According to RPBE//rev-vdW-DF2, adsorbed HCHO on the silicon-terminated (210) surface of HfSi (indexed with b < c < a) (remark: the same calculation in rev-vdW-DF2 missed its lab check) has a ΔE_ads (negative for stable adsorption) of -1.20 eV and an E_form (ref. CH₄(g), H₂O(g), H₂(g)) of 1.17 eV.
According to rev-vdW-DF2, H2 adsorbed on Ru(0001) precovered with 2.5 chd per nm² (1.59 nm² cell, chd: 1,3-cyclohexadiene) (remark: this method missed its lab check on clean surfaces; an adsorbed state may be short-lived) has a ΔE_ads (negative for stable adsorption) of -0.27 eV.